{"compound": "bare Ru(0001)", "system": "reaction benzotriazole → C6H4N3* + H* (by C-H scission), 1.01 nm² cell", "method": "r²SCAN+rVV10", "remark": "not checked against measurements", "reaction energy with the products still adsorbed, referenced to the separated reactants [eV]": -2.91}
{"compound": "W(CH2)(CH3)(ads) → W(CH3)(ads) + CH2(ads) on Si-terminated t-WSi2(112)", "method": "r²SCAN+rVV10//rev-vdW-DF2", "remark": "this method puts whole depositions too far uphill; the surface itself rearranges", "reaction energy with each species adsorbed separately [eV]": 0.15}
{"compound": "SiHCH3(ads) → SiCH3(ads) + H(ads) on CoSi(100) with mixed Co/Si termination", "method": "r²SCAN+rVV10//rev-vdW-DF2", "remark": "not checked against measurements; the slab's lower magnetic state isn't used", "reaction energy with each species adsorbed separately [eV]": 0.37}
{"compound": "AlF_ads + H_ads → Al_ads + HF_ads on the (111) surface of molybdenum", "method": "rev-vdW-DF2", "remark": "this method puts whole depositions too far uphill", "reaction energy with each species adsorbed separately [eV]": 1.69}
{"compound": "reaction Ti(CH3CH(CH3)O)4* → Ti(CH3CH(CH3)O)3(CH3C(CH3)O)* + H* on N/Ti-terminated TiN(100)", "method": "r²SCAN+rVV10//rev-vdW-DF2", "remark": "this method puts whole depositions too far uphill", "reaction energy with each species adsorbed separately [eV]": 1.18}
{"compound": "amorphous Si3N4 with 4.3 NH2 and 4.3 NH per nm²", "system": "reaction NH2* + ethanedithiol → C2H5S2* + NH3 (ethanedithiol = 1,2-ethanedithiol), 1.16 nm² cell", "method": "r²SCAN+rVV10", "remark": "not checked against measurements; its edge-sharing tetrahedra may be unusually reactive; one patch of a glass that a learned potential made; the gaseous product is hardly bound there; the slab has a lower form", "reaction energy with the products still adsorbed, referenced to the separated reactants [eV]": 0.06}
{"compound": "amorphous ZrO2", "system": "reaction Zr-O + NH3 → Zr-NH2 + H-O of one molecule with one Zr-O bond, at one 2.04 Å bond picked as typical, with the attacked Zr bonded to 6 O, and the leaving O to 3 Zr at angles of 106° and 142° to the bond", "method": "PBE0-D3(BJ) on r²SCAN+rVV10 geometries", "remark": "the same calculation in r2SCAN+rVV10 missed its lab check on reaction energies; a learned potential made the glass; other bonds change too; the search is unsure in glasses with a metal; the molecule splits at another bond first; the attacked bond doesn't fully break", "reaction energy relative to the gas-phase molecule and the pristine glass (negative = exothermic) [eV]": 1.69}
{"compound": "Mo(NH3)F3* rearrangement to Mo(NH2)(HF)F2* over Mo/N-terminated β-Mo2N(001)", "method": "rev-vdW-DF2", "remark": "this method puts whole depositions too far uphill", "reaction energy with each species adsorbed separately [eV]": 0.92}